Relaxed structures from a DFT study of interstitial O near the interface of Al2O3 on cation-terminated In0.5Ga0.5As(001)

They can include metastable forms and reference structures, such as a clean host or a free molecule. Learned potentials proposed many of the starting structures, and made any amorphous part.

A periodic cell (Al58As48Ga28H2In28O99, charge +1, net moment 1 μB), relaxed in HSE06:
263
Lattice="11.849 0 0 0 11.7451 0 0.4268 0.5867 31.418" pbc="T T T"
In 0.504 0.139 0.022
Ga 2.71 3.314 0.22
O 7.789 10.522 0.156
In 11.373 6.589 0.255
O 8.301 1.853 0.536
In 5.945 11.551 0.467
Ga 2.829 9.078 0.811
Ga 8.944 9.255 0.853
As 4.41 4.771 1.499
As 10.237 4.691 1.664
As 1.697 1.661 1.81
As 1.475 7.41 1.829
As 7.525 7.44 1.771
As 7.335 1.447 1.936
As 10.526 10.782 1.866
As 4.3 10.461 2.083
In 11.871 3.167 3.094
In 5.852 3.304 3.125
Ga 3.075 6.05 3.186
Ga 8.875 6.049 3.258
In 5.973 8.878 3.323
In 11.89 9.102 3.297
Ga 8.99 0.212 3.356
Ga 2.962 0.308 3.408
As 1.662 4.581 4.623
As 4.437 1.76 4.731
As 10.301 1.793 4.721
As 7.516 4.601 4.713
As 10.295 7.542 4.687
As 7.593 10.423 4.719
As 4.305 7.528 4.766
As 1.644 10.505 4.807
In 0.094 6.087 6.117
In 6.014 0.214 6.161
In 11.874 0.282 6.186
Ga 3.011 3.178 6.178
Ga 8.92 3.19 6.202
In 5.966 6.095 6.201
Ga 3.006 9.048 6.246
Ga 8.952 8.991 6.201
As 1.654 1.718 7.65
As 10.325 4.659 7.624
As 10.301 10.512 7.631
As 7.583 1.692 7.655
As 4.373 4.632 7.655
As 1.635 7.559 7.654
As 7.566 7.567 7.664
As 4.405 10.525 7.654
Ga 8.957 0.231 9.126
Ga 3.028 0.252 9.116
In 5.99 3.178 9.121
In 11.904 3.189 9.121
Ga 3.023 6.111 9.119
Ga 8.968 6.117 9.111
In 5.984 9.057 9.139
In 11.891 9.051 9.111
As 4.395 1.72 10.579
As 10.332 1.7 10.586
As 1.639 4.681 10.576
As 7.598 4.665 10.566
As 4.403 7.555 10.582
As 10.328 7.569 10.589
As 1.638 10.53 10.556
As 7.592 10.515 10.589
Ga 3.021 3.217 12.015
Ga 8.981 3.214 12.032
Ga 2.992 9.03 11.99
In 11.927 0.244 12.09
In 6.038 0.294 12.05
In 6.038 6.133 12.089
In 11.931 6.138 12.108
Ga 8.951 9.029 12.052
As 4.387 10.501 13.364
As 1.642 1.812 13.49
As 7.617 1.804 13.499
As 4.407 4.65 13.49
As 10.311 10.48 13.503
As 10.352 4.637 13.551
As 1.655 7.641 13.561
As 7.641 7.577 13.582
Ga 3.072 0.275 14.767
Ga 8.992 0.294 14.904
Ga 3.055 6.121 14.948
In 5.986 9.145 14.901
In 5.968 3.201 15.018
In 11.932 3.226 15.115
Ga 9.02 6.068 15.081
In 11.808 9.004 15.079
As 1.599 10.715 16.216
As 4.511 1.477 16.334
As 7.456 10.769 16.303
As 4.507 7.57 16.374
As 10.372 1.598 16.491
As 7.636 4.555 16.526
As 1.767 4.714 16.491
As 10.395 7.442 16.678
Ga 2.915 9.069 17.405
Ga 8.773 9.121 17.496
Ga 3.088 2.922 17.641
In 6.426 6.465 17.799
In 0.431 0.517 18.019
Ga 8.876 2.834 18.007
O 1.541 8.023 18.142
In 6.108 0.407 18.292
In 0.524 6.211 18.317
O 7.389 8.181 18.379
O 1.634 2.144 18.581
O 7.861 1.509 18.922
O 4.362 3.355 18.936
H 9.65 3.738 19.006
O 2.854 10.038 19.071
O 8.78 10.18 19.101
O 3.397 6.041 19.502
O 4.372 0.727 19.586
Al 1.388 9.008 19.579
Al 7.253 9.32 19.748
O 5.768 10.288 19.654
O 0.756 4.646 19.757
Al 4.602 4.858 19.787
O 6.092 5.852 19.776
O 11.545 9.367 19.824
O 11.677 11.793 19.932
Al 1.189 2.98 20.071
Al 10.224 10.665 20.118
Al 4.076 10.815 20.132
O 11.834 6.982 20.447
Al 4.419 2.269 20.576
Al 8.05 1.502 20.748
O 11.502 2.526 20.805
O 6.316 2.236 20.891
O 2.312 8.343 20.928
Al 3.138 6.834 20.987
O 9.609 0.512 21.1
O 2.644 2.957 21.076
Al 0.5 5.539 21.24
O 7.233 8.232 21.176
Al 6.24 6.735 21.344
Al 11.053 8.366 21.318
O 4.793 4.046 21.368
O 9.632 9.551 21.381
O 8.612 3.122 21.485
Al 11.463 0.873 21.619
O 3.235 10.646 21.773
Al 10.339 3.311 21.931
Al 6.758 3.714 21.901
O 7.389 11.963 21.921
O 2.163 5.686 21.978
O 4.595 6.949 21.964
O 4.355 1.212 22.161
O 11.002 4.934 22.22
O 6.974 5.464 22.338
O 1.295 0.951 22.367
Al 3.115 4.109 22.423
O 9.945 7.415 22.445
Al 2.205 9.275 22.444
Al 8.543 8.574 22.471
O 0.388 9.072 22.501
Al 6.032 1.118 22.613
Al 9.027 11.525 22.795
Al 2.915 12.125 22.805
O 10.911 11.459 22.994
O 11.056 2.34 23.231
O 6.575 2.721 23.348
Al 10.325 6.062 23.475
O 1.656 3.772 23.586
O 2.937 8.128 23.602
O 8.601 9.988 23.635
O 4.205 4.781 23.681
Al 1.089 2.087 23.767
Al 3.86 6.589 23.788
O 7.65 7.718 23.808
Al 11.859 10.251 23.786
O 8.895 1.186 23.95
Al 7.314 6.021 24.025
O 1.845 10.36 24.029
O 8.992 5.212 24.218
O 2.847 1.304 24.342
O 6.227 0.495 24.378
O 11.803 6.39 24.416
Al 7.391 1.807 24.591
Al 1.24 5.143 24.696
O 5.336 6.845 24.71
Al 10.361 1.719 24.897
Al 2.455 9.009 25.059
Al 8.226 8.974 25.066
O 12.139 1.485 25.211
Al 5.086 4.672 25.221
O 6.843 4.811 25.221
O 2.683 5.979 25.223
O 11.077 9.595 25.213
O 6.41 9.582 25.38
O 9.525 7.607 25.514
Al 8.586 4.181 25.688
Al 11.454 7.807 25.669
O 10.29 3.401 25.762
Al 3.751 1.485 25.861
O 4.672 3.053 25.949
Al 5.446 8.195 25.868
Al 6.144 11.26 25.855
O 7.888 2.557 26.05
O 1.297 8.349 26.175
O 3.777 8.795 26.179
O 9.804 0.544 26.287
O 1.093 4.341 26.274
O 4.639 11.84 26.536
O 8.645 9.742 26.657
Al 10.34 10.543 26.672
Al 0.796 1.084 26.813
O 4.575 5.385 26.879
Al 2.666 5.141 26.993
O 11.179 6.629 27.03
Al 9.415 6.712 27.025
O 12.145 11.214 27.036
O 2.454 1.505 27.101
Al 11.48 3.708 27.058
O 6.61 7.514 27.064
O 8.758 5.107 27.213
O 7.008 12.09 27.214
Al 8.516 1.333 27.37
Al 2.647 8.135 27.554
Al 4.897 3.694 27.714
O 11.627 2.118 27.842
O 1.967 6.496 27.947
Al 7.667 8.902 28
Al 5.637 6.366 28.094
O 3.145 3.841 28.188
O 10.866 9.505 28.201
Al 5.462 12.134 28.338
O 6.306 4.65 28.448
Al 12.157 6.265 28.414
O 8.893 7.524 28.434
O 4.205 7.592 28.365
O 6.083 9.742 28.427
O 4.961 2.123 28.452
O 8.878 2.751 28.497
O 11.833 4.551 28.64
O 2.005 9.566 28.647
Al 0.412 10.461 28.591
Al 3.144 1.968 28.725
Al 8.056 4.286 28.673
O 9.266 12.145 28.861
O 3.768 11.922 29.138
Al 10.621 1.481 29.203
Al 10.014 8.525 29.429
Al 5.218 8.588 29.398
O 8.484 9.58 29.466
O 6.194 7.134 29.734
O 11.476 7.227 29.659
Al 3.062 10.497 29.735
O 11.797 11.82 29.695
Al 8.111 11.225 29.801
O 6.528 12.05 29.842
O 1.813 2.148 29.902
Al 0.756 3.573 29.939
O 8.397 4.881 30.357
O 11.027 2.765 30.478
O 4.19 9.381 30.568
H 4.213 3.243 30.713
O 1.563 4.665 31.04
O 10.404 8.773 31.182
O 2.138 10.772 31.209
Ga 9.662 3.838 31.32
In 6.993 6.247 31.392

A periodic cell (Al116As96Ga56H4In56O197), relaxed in HSE06:
525
Lattice="11.849 11.7451 0 -11.849 11.7451 0 0.4268 0.5867 31.418" pbc="T T T"
In -5.338 5.632 0.027
Ga -2.766 3.126 0.084
O 7.865 10.576 0.128
In -11.343 11.84 0.075
In 0.494 11.878 0.052
Ga 2.68 3.313 0.244
O -4.064 10.512 0.163
Ga 2.711 15.057 0.236
In -0.448 6.615 0.279
In -0.459 18.335 0.266
In -5.894 11.557 0.489
In 6.136 11.791 0.457
O -3.538 13.611 0.557
Ga -9.003 9.068 0.835
Ga 2.907 9.168 0.839
Ga 8.965 9.263 0.841
Ga -2.909 9.248 0.868
As 4.402 4.777 1.497
As 4.401 16.485 1.539
As -1.588 4.699 1.661
As 7.651 13.535 1.661
As -1.605 16.451 1.669
As -4.316 7.42 1.782
As 1.532 7.476 1.827
As -10.144 13.396 1.832
As 1.694 13.412 1.818
As 1.496 19.141 1.84
As -4.321 19.208 1.763
As -1.335 10.779 1.881
As 10.555 10.759 1.877
As 4.424 10.623 2.008
As -4.514 13.2 1.951
As -7.539 10.463 2.094
In 0.057 3.201 3.111
In 0.023 14.917 3.107
In 5.936 14.994 3.084
In -5.998 15.053 3.125
Ga 3.101 6.089 3.188
Ga 9.029 12.091 3.229
Ga 3.085 17.784 3.217
Ga -2.947 6.041 3.275
In -5.865 8.872 3.328
In 5.993 8.963 3.287
In 0.055 9.119 3.305
Ga -2.973 17.818 3.262
In 0.073 20.834 3.314
Ga -2.867 11.959 3.368
Ga -8.87 12.056 3.429
Ga 3.002 12.081 3.402
As 1.699 4.612 4.629
As 7.638 10.522 4.633
As 1.661 16.328 4.641
As -1.527 1.827 4.714
As -4.321 4.595 4.712
As -1.538 7.556 4.695
As 4.342 7.588 4.739
As -4.253 10.417 4.731
As -7.404 13.515 4.744
As -1.551 13.545 4.726
As 4.463 13.535 4.722
As -4.33 16.36 4.707
As -1.551 19.305 4.692
As -10.19 10.509 4.822
As 1.676 10.527 4.792
As 4.315 19.278 4.779
In 0.112 6.104 6.116
In 6.039 11.98 6.131
In 0.094 17.845 6.12
In 0.03 0.294 6.175
Ga -2.913 3.203 6.207
Ga 3.028 3.195 6.185
In -5.87 6.088 6.194
In 5.98 6.129 6.175
Ga -2.888 8.997 6.208
Ga 3.027 9.071 6.239
Ga 8.956 9.061 6.154
In -5.827 11.964 6.162
In 0.044 12.037 6.17
Ga -2.927 14.946 6.201
Ga 3.032 14.937 6.178
Ga -8.83 9.051 6.259
As 1.659 1.73 7.647
As -1.507 4.673 7.627
As 4.391 4.664 7.647
As 7.579 7.611 7.633
As -1.533 10.527 7.628
As 10.307 10.537 7.63
As 4.429 10.551 7.643
As 1.667 13.471 7.646
As -1.524 16.417 7.626
As -4.275 7.563 7.666
As 1.655 7.577 7.651
As -7.435 10.536 7.663
As -4.262 13.444 7.657
As 7.593 13.446 7.656
As 4.382 16.39 7.666
As 1.639 19.309 7.663
In 0.063 3.195 9.115
Ga -2.872 6.121 9.11
Ga 3.035 6.125 9.111
In -5.856 9.057 9.129
In 0.052 9.061 9.098
In 5.993 9.071 9.121
Ga -8.818 12.008 9.111
Ga -2.883 11.982 9.118
Ga 3.042 12.007 9.106
Ga 8.961 11.988 9.126
In -5.855 14.939 9.104
In 0.062 14.94 9.105
In 5.998 14.927 9.114
Ga -2.881 17.891 9.088
Ga 3.028 17.862 9.12
In 0.043 20.809 9.098
As -4.243 4.665 10.57
As 1.65 4.687 10.574
As -1.514 7.582 10.588
As 4.412 7.572 10.581
As -10.208 10.536 10.556
As -4.249 10.517 10.587
As 1.649 10.536 10.553
As 7.597 10.52 10.592
As -7.451 13.482 10.575
As -1.513 13.457 10.584
As 4.4 13.475 10.583
As 10.336 13.457 10.591
As -4.245 16.425 10.556
As 1.643 16.425 10.578
As -1.522 19.331 10.587
As 4.407 19.31 10.587
Ga 3.023 3.224 12.011
Ga -2.894 9.031 12.047
Ga 2.998 9.037 11.985
Ga 8.951 9.032 12.05
In -5.812 12.042 12.025
In 6.037 12.039 12.037
Ga -2.869 14.969 12.019
Ga 3.021 14.965 12.013
Ga 8.982 14.962 12.033
Ga 2.995 20.782 11.985
In 0.087 6.142 12.09
In 6.039 6.139 12.073
In 0.081 11.993 12.071
In 11.928 11.993 12.077
In 0.081 17.888 12.087
In 6.04 17.88 12.076
As -7.46 10.51 13.365
As 4.388 10.507 13.37
As 1.646 1.809 13.491
As 4.411 4.657 13.492
As -1.538 10.489 13.503
As 10.31 10.488 13.506
As -4.233 13.547 13.492
As 7.617 13.543 13.502
As 1.644 13.551 13.493
As -1.496 16.39 13.547
As 4.411 16.399 13.492
As -1.492 4.645 13.55
As -4.205 7.574 13.585
As 1.659 7.638 13.56
As -4.207 19.318 13.587
As 1.657 19.382 13.558
Ga -8.777 12.018 14.77
Ga 3.069 12.015 14.772
Ga 3.053 6.12 14.948
In -5.864 9.141 14.886
In 5.982 9.137 14.891
Ga -2.866 12.038 14.9
Ga 8.985 12.035 14.906
Ga 3.053 17.865 14.945
In -5.879 14.944 15.001
In 5.969 14.944 15.004
In 0.084 3.225 15.096
Ga -2.828 6.065 15.079
In -0.041 9.002 15.06
In 0.08 14.97 15.093
Ga -2.831 17.807 15.079
In -0.041 20.746 15.06
As -10.257 10.709 16.222
As 1.59 10.708 16.227
As -4.405 10.766 16.31
As 7.445 10.762 16.311
As -7.333 13.226 16.339
As 4.516 13.224 16.337
As 4.502 7.57 16.382
As 4.505 19.317 16.377
As 1.761 4.705 16.497
As -1.482 13.35 16.489
As 10.372 13.349 16.49
As -4.214 16.288 16.532
As 7.636 16.29 16.53
As 1.76 16.45 16.492
As -1.455 7.447 16.68
As -1.456 19.19 16.678
Ga 2.902 9.061 17.412
Ga 2.905 20.807 17.408
Ga -3.087 9.117 17.496
Ga 8.763 9.113 17.495
Ga -8.766 14.662 17.642
Ga 3.083 14.661 17.636
In -5.429 6.457 17.795
In 6.416 6.453 17.798
In 0.422 0.517 18.012
In 0.416 12.262 18.014
Ga -2.979 14.574 18.009
Ga 8.873 14.577 18.005
O 1.54 8.006 18.164
O 1.541 19.752 18.157
In 0.498 6.201 18.306
In -5.75 12.148 18.286
In 6.101 12.145 18.282
In 0.498 17.947 18.299
O -4.462 8.168 18.392
O 7.387 8.165 18.39
O 1.633 2.135 18.594
O 1.632 13.878 18.588
O -3.994 13.247 18.934
O 7.858 13.248 18.927
O 4.355 15.088 18.945
H -2.207 3.721 19.023
O -7.499 15.087 18.954
H -2.209 15.466 19.024
O -9.001 10.025 19.086
O 2.847 10.024 19.09
O -3.075 10.166 19.116
O 8.775 10.164 19.114
O 3.394 6.028 19.521
O 3.404 17.776 19.512
Al 1.386 8.994 19.595
O -7.48 12.459 19.604
O 4.372 12.457 19.598
Al 1.386 20.739 19.588
O -6.089 10.269 19.673
O 5.759 10.267 19.671
O 0.747 4.637 19.766
Al 4.599 4.846 19.799
Al -4.602 9.306 19.756
Al 7.246 9.305 19.752
O -0.306 9.357 19.848
O 0.751 16.384 19.758
Al 4.607 16.592 19.79
O -5.762 17.586 19.787
O 6.097 17.583 19.785
O -0.305 21.103 19.843
O -0.184 11.784 19.933
O 11.674 11.782 19.932
Al 1.185 2.974 20.079
Al -1.63 10.649 20.125
Al 10.22 10.65 20.121
Al -7.777 10.8 20.141
Al 4.074 10.799 20.141
Al 1.184 14.719 20.072
O -0.03 6.971 20.464
O -0.026 18.719 20.461
Al -7.44 14.003 20.586
Al 4.414 14.006 20.574
Al 8.05 13.237 20.747
O -0.345 2.513 20.829
Al -3.805 13.234 20.755
O -0.348 14.26 20.817
O -5.541 13.966 20.906
O 6.314 13.971 20.899
O 2.307 20.075 20.943
Al 3.131 6.822 21.001
O 2.304 8.331 20.951
Al 3.136 18.568 20.992
O 2.634 2.946 21.095
O -2.245 12.245 21.114
O 9.609 12.247 21.106
O 2.638 14.691 21.083
Al 0.491 5.528 21.248
O -4.618 8.219 21.191
O 7.229 8.219 21.187
Al 0.495 17.274 21.24
Al -0.802 8.353 21.335
Al -0.8 20.101 21.332
Al -5.611 6.721 21.351
Al 6.232 6.723 21.352
O -2.222 9.541 21.399
O -7.061 15.779 21.383
O 4.79 15.781 21.375
O -2.22 21.291 21.398
O -3.243 14.853 21.498
O 8.61 14.855 21.499
Al -0.391 12.601 21.618
Al 11.465 12.595 21.614
O -8.621 10.637 21.789
O 3.229 10.635 21.792
Al -1.513 3.295 21.949
O -4.465 11.95 21.934
O 7.389 11.952 21.922
Al -1.515 15.043 21.938
Al -5.101 15.445 21.911
Al 6.756 15.449 21.908
O 2.154 5.673 21.994
O 4.588 6.939 21.983
O 2.159 17.42 21.984
O 4.593 18.683 21.975
O -0.853 4.922 22.234
O -7.504 12.951 22.181
O 4.351 12.954 22.165
O -0.85 16.667 22.226
O -4.88 17.195 22.346
Al 3.104 4.096 22.44
O -10.563 12.684 22.387
O 1.287 12.683 22.372
Al 3.112 15.843 22.425
O 6.972 17.198 22.354
O -1.911 7.402 22.468
Al -3.313 8.563 22.488
O 0.379 9.055 22.521
Al 2.195 9.263 22.466
O -1.913 19.149 22.457
Al -3.315 20.307 22.48
O 0.384 20.803 22.52
Al 2.201 21.009 22.455
Al -5.824 12.851 22.621
Al 6.03 12.855 22.607
Al -2.826 11.509 22.804
Al 9.026 11.508 22.796
Al -8.941 12.116 22.823
Al 2.912 12.126 22.802
O -0.941 11.446 23.007
O 10.911 11.448 22.999
O -0.801 14.078 23.245
O -0.801 2.344 23.265
O -5.278 14.453 23.36
O 6.57 14.455 23.354
Al -1.532 6.043 23.491
Al -1.527 17.793 23.48
O 1.646 3.759 23.614
O 2.919 8.11 23.625
O 8.591 9.974 23.647
O 1.65 15.504 23.591
O 2.936 19.865 23.614
O 4.192 4.771 23.697
O -3.254 9.975 23.654
O 4.201 16.516 23.688
Al 1.071 2.075 23.787
Al 3.843 6.574 23.8
O -4.2 7.706 23.83
O 7.638 7.701 23.819
Al -0.004 10.231 23.805
Al 1.077 13.82 23.772
Al 3.858 18.324 23.792
Al 0.006 21.986 23.799
Al -4.541 6.008 24.043
O -2.959 12.914 23.961
O 8.894 12.913 23.952
Al -4.529 17.745 24.029
O 1.841 22.094 24.046
O 1.826 10.336 24.057
O -2.863 5.198 24.247
O -2.858 16.939 24.226
O 2.838 13.039 24.344
O -0.063 6.368 24.446
O -5.631 12.225 24.393
O 6.222 12.223 24.372
O -9.013 13.038 24.364
O -0.051 18.123 24.422
Al -4.464 13.534 24.599
Al 7.389 13.532 24.587
Al 1.22 5.119 24.731
O 5.309 6.827 24.736
Al 1.234 16.875 24.698
O 5.331 18.58 24.72
Al -1.496 13.448 24.908
Al 10.348 13.454 24.917
Al -3.629 8.961 25.087
Al 2.432 8.986 25.085
Al 8.213 8.957 25.076
Al 2.451 20.74 25.072
O 0.278 1.474 25.237
O -0.787 9.572 25.232
O 0.282 13.213 25.219
Al -6.776 16.427 25.242
Al 5.076 16.406 25.231
O -5.015 16.55 25.231
O 6.833 16.547 25.242
O 2.675 17.712 25.226
O -0.778 21.329 25.225
O 2.665 5.953 25.252
O -5.449 9.572 25.4
O 6.394 9.563 25.386
O -2.328 19.337 25.519
O -2.338 7.587 25.557
Al -3.28 4.165 25.72
Al -0.416 7.782 25.704
Al -3.272 15.91 25.7
Al -0.399 19.54 25.677
O -1.575 3.385 25.803
O -1.567 15.13 25.774
Al -6.406 8.18 25.884
Al 5.427 8.182 25.885
Al 6.131 11.246 25.85
Al -5.718 11.253 25.877
Al -8.115 13.231 25.887
Al 3.74 13.219 25.864
O 7.879 14.281 26.045
O -7.193 14.8 25.969
O 4.658 14.789 25.953
O -3.969 14.288 26.055
O 1.278 8.324 26.205
O 3.758 8.778 26.203
O 1.291 20.083 26.186
O 3.773 20.524 26.193
O 1.067 4.326 26.317
O -2.055 12.274 26.3
O 9.79 12.27 26.291
O 1.084 16.072 26.275
O 4.628 11.829 26.529
O -7.223 11.839 26.557
O -3.215 9.731 26.676
O 8.634 9.72 26.668
Al -1.52 10.528 26.688
Al 10.327 10.528 26.685
Al 0.78 1.073 26.839
Al 0.787 12.811 26.821
O 4.561 5.383 26.905
O 4.562 17.121 26.885
Al 2.65 5.128 27.02
Al 2.656 16.871 26.995
Al -2.433 18.438 27.027
O -0.671 18.356 27.034
Al -0.392 3.688 27.104
O -0.686 6.589 27.061
Al -2.45 6.682 27.062
O -5.243 7.493 27.079
O 6.596 7.501 27.077
O 0.289 11.197 27.05
O 2.443 13.238 27.103
O -9.415 13.251 27.127
Al -0.373 15.434 27.067
O 0.286 22.945 27.058
O -4.855 12.085 27.233
O 6.997 12.067 27.208
O -3.101 16.84 27.218
O -3.114 5.078 27.26
Al -3.343 13.071 27.387
Al 8.497 13.059 27.377
Al 2.63 8.117 27.585
Al 2.647 19.864 27.568
Al -6.965 15.435 27.735
Al 4.88 15.428 27.721
O -0.234 13.843 27.849
O -0.258 2.088 27.879
O 1.949 6.476 27.982
Al -4.185 8.885 28.021
Al 7.659 8.869 28.01
O 1.962 18.227 27.951
Al 5.625 6.36 28.119
Al 5.625 18.098 28.114
O 3.134 3.835 28.21
O -0.99 9.488 28.21
O 3.13 15.571 28.189
O -0.989 21.223 28.202
Al 5.461 12.123 28.343
O 4.194 7.588 28.393
O -5.767 9.716 28.441
O 6.087 9.735 28.434
Al -6.404 12.144 28.362
Al 0.305 17.991 28.421
O -2.957 19.245 28.436
O 4.201 19.322 28.384
Al 0.29 6.23 28.453
O -2.964 7.505 28.467
O -6.911 13.868 28.477
O 4.953 13.856 28.452
O 8.765 14.448 28.523
O -3.002 14.491 28.502
O -5.555 16.391 28.465
O 6.273 16.387 28.47
Al 0.402 10.446 28.608
O -0.017 16.277 28.643
Al 0.411 22.169 28.601
O -0.066 4.517 28.698
O 1.993 9.552 28.672
Al 3.136 13.695 28.731
Al -3.804 16.029 28.689
Al 8.011 15.995 28.721
O 2.008 21.291 28.661
O 9.272 12.099 28.849
Al -8.739 13.727 28.761
O -2.588 12.141 28.877
O 3.764 11.907 29.124
O -8.104 11.925 29.16
Al 10.642 13.133 29.242
Al -1.219 13.204 29.224
Al -6.629 8.569 29.42
Al 5.218 8.589 29.414
Al -1.835 20.242 29.437
Al -1.837 8.515 29.451
O 8.472 9.538 29.485
O -3.364 9.574 29.476
O 6.197 7.137 29.742
O -0.375 7.221 29.68
Al 3.058 10.493 29.747
O -0.053 11.804 29.711
O -0.377 18.95 29.665
O -0.043 23.511 29.723
O -5.658 7.114 29.755
Al -8.787 10.485 29.753
Al -3.747 11.217 29.813
Al 8.098 11.186 29.781
O 6.544 12.052 29.833
O 1.741 2.139 29.917
O -5.332 12.04 29.855
O 1.803 13.876 29.902
Al 0.757 15.306 29.95
Al 0.656 3.541 30.028
O -3.538 4.758 30.447
O -3.453 16.629 30.365
O -0.825 14.504 30.482
O -0.947 2.682 30.56
O -7.654 9.372 30.579
O 4.197 9.391 30.574
H -7.703 14.987 30.695
H 4.201 14.979 30.715
O 1.569 16.408 31.033
O 1.504 4.638 31.09
O -1.431 8.788 31.192
O -9.705 10.749 31.227
O 2.159 10.796 31.226
O -1.42 20.524 31.176
Ga -2.182 15.594 31.337
In -4.861 17.994 31.411
